DFT results

Crystal & Case & Method & Remark & Result \\
\hline
amorphous SiO2 with 4.1 OH per nm² & reaction O-H* + Ru(tmm)(CO)3 → O-Ru(CO)3(tmm·H)* (Ru(tmm)(CO)3 = tricarbonyl(trimethylenemethane)ruthenium) at a full inhibitor layer of butyltrihydroxysilane (bound by Si(nBu)(OH)3 + H* → SiC4H11O2* + H2O; 2.8 per nm²), 1.45 nm² cell, gas at 10 Pa & transition-state theory on ωB97M-V//r²SCAN+rVV10 & not checked against measurements; from a constrained structure, not a true saddle; one patch of a glass that a learned potential made; the product can fall back, so it assumes a further step that takes 1 s; the slab has a lower form; the true top may be higher; with estimated vibrations & log10 of net reaction events per site per second at 150 °C, disregarding competing reactions -10.0; log10 of net reaction events per site per second at 250 °C, disregarding competing reactions -10.8; log10 of net reaction events per site per second at 350 °C, disregarding competing reactions -11.4 \\
clean Ru(0001) surface & reaction Ru(tmm)(CO)3 → Ru(tmm)(CO)2* + CO* (Ru(tmm)(CO)3 = tricarbonyl(trimethylenemethane)ruthenium) at a full inhibitor layer of iodoethane (bound by EtI → C2H4* + I* + ½ H2; 2.5 per nm²), 1.57 nm² periodic slab, gas held at 10 Pa & transition-state theory on optB88-vdW//r²SCAN+rVV10 & not checked against measurements; from a constrained structure, not a true saddle; the inhibitors move aside, over an unknown barrier; the top may be a constrained point on the way into the layer; with estimated vibrations & log10 of net reaction events per site per second at 150 °C, disregarding competing reactions -6.4; log10 of net reaction events per site per second at 250 °C, disregarding competing reactions -5.8; log10 of net reaction events per site per second at 350 °C, disregarding competing reactions -7.0 \\
a-Si$_3$N$_4$ with 4.3 NH$_2$/nm² and 4.3 NH/nm² & reaction [C5H7O2]* + RuCp2 → C5H5* + [C5H7O2]Ru(C5H5) (RuCp2 = bis(cyclopentadienyl)ruthenium) at a full inhibitor layer of acetylacetone (enol) (bound by Hacac + NH2* → C5H7O2* + NH3; 3.4 per nm²), less one molecule per cell,, 1.16 nm² periodic slab, gas held at 10 Pa & transition-state theory on optB88-vdW//r²SCAN+rVV10 & not checked against measurements; from a constrained structure, not a true saddle; its edge-sharing tetrahedra may be unusually reactive; one patch of a glass that a learned potential made; the final products' energy is unknown; the slab has a lower form; with estimated vibrations & log10 of net reaction events per site per second at 150 °C, disregarding competing reactions -56.3; log10 of net reaction events per site per second at 250 °C, disregarding competing reactions -45.7; log10 of net reaction events per site per second at 350 °C, disregarding competing reactions -38.4 \\
clean (100)-oriented TiN surface & reaction [C2H6N]* + Ru(EtCp)(dmpd) → dmpd* + [C2H6N]Ru(EtCp) (Ru(EtCp)(dmpd) = (2,4-dimethylpentadienyl)(ethylcyclopentadienyl)ruthenium) at a full inhibitor layer of bis(dimethylamino)dimethylsilane (bound by SiMe2(NMe2)2 → SiC4H12N* + C2H6N*; 1.1 per nm²), 1.78 nm² periodic slab, gas held at 10 Pa & transition-state theory on rev-vdW-DF2//r²SCAN+rVV10 & not checked against measurements; a higher saddle may lie on the way; a structure isn't fully relaxed; an upper limit; assumes that the by-product leaves freely; from a constrained structure, not a true saddle; its electronic state is in doubt; the final products' energy is unknown; the true top may be higher; with estimated vibrations & log10 of net reaction events per site per second at 150 °C, disregarding competing reactions -41.6; log10 of net reaction events per site per second at 250 °C, disregarding competing reactions -33.9; log10 of net reaction events per site per second at 350 °C, disregarding competing reactions -28.7 \\
a-HfO$_2$ with a surface OH coverage of 6.7 per nm² & reaction O-[C3H9Si]* + HfI4 → O-HfI3* + [C3H9Si]I at a full inhibitor layer of (dimethylamino)trimethylsilane (bound by SiMe3(NMe2) + H* → SiC3H9* + C2H7N; 2.5 per nm²), 1.19 nm² periodic slab, gas held at 10 Pa & transition-state theory on HSE06-D3(BJ)//r²SCAN+rVV10 & not checked against measurements; from a constrained structure, not a true saddle; one patch of a glass that a learned potential made; with estimated vibrations & log10 of net reaction events per site per second at 150 °C, disregarding competing reactions 1.4; log10 of net reaction events per site per second at 250 °C, disregarding competing reactions 3.3; log10 of net reaction events per site per second at 350 °C, disregarding competing reactions 2.9 \\
clean W(110) surface & reaction Ru(tmm)(CO)3 → C7H5O3Ru* + H* (by C-H scission; Ru(tmm)(CO)3 = tricarbonyl(trimethylenemethane)ruthenium) at a full inhibitor layer of (dimethylamino)trimethylsilane (bound by SiMe3(NMe2) → SiC5H14N* + ½ H2; 2.0 per nm²), 1.48 nm² periodic slab, gas held at 10 Pa & transition-state theory on r²SCAN+rVV10 & not checked against measurements; assumes that the H is carried off; with estimated vibrations & log10 of net reaction events per site per second at 150 °C, disregarding competing reactions -6.1; log10 of net reaction events per site per second at 250 °C, disregarding competing reactions -5.6; log10 of net reaction events per site per second at 350 °C, disregarding competing reactions -5.2 \\
a-Al$_2$O$_3$ with a surface OH coverage of 7.2 per nm² & reaction [C6H6N]* + WCl5 → Cl* + [C6H6N]WCl4 at a full inhibitor layer of aniline (bound by aniline + OH* → C6H6N* + H2O; 4.5 per nm²), less one molecule per cell,, 1.11 nm² periodic slab, gas held at 10 Pa & transition-state theory on r²SCAN+rVV10 & not checked against measurements; one patch of a glass that a learned potential made; the slab has a lower form; with estimated vibrations & log10 of net reaction events per site per second at 250 °C, disregarding competing reactions -1.5; log10 of net reaction events per site per second at 400 °C, disregarding competing reactions -1.7; log10 of net reaction events per site per second at 550 °C, disregarding competing reactions -1.7 \\